Computed values

formula & space group & system & method & result \\
\hline
Ga4SeS3 & - & sheet & r²SCAN & lattice constant a 3.645 Å; lattice constant b 6.305 Å; mean distance to the nearest neighbour 2.353 Å; height between the outermost atoms 4.701 Å; shortest distance from S to its first shell of neighbours 2.327 Å; longest distance from S to its first shell of neighbours 2.350 Å \\
Li$_4$NiPdAs$_4$ (lithium nickel palladium arsenide) & C2/m, No. 12 & - & GGA-PBEsol & mean distance from the Li site to its first shell of neighbours 3.026 Å \\